| formula | system | theory | remark | effective IR-active phonon frequency [cm⁻¹] |
|---|---|---|---|---|
| polar orthorhombic HfO₂ (space group Pca2_1) with 9.38% of the cations replaced by Y and 9.38% by V | no applied stress, one SQS realization with cell contents Hf₂₆Y₃V₃O₆₄ | r2SCAN+rVV10 | the cell is held, and may deform if free | 200 |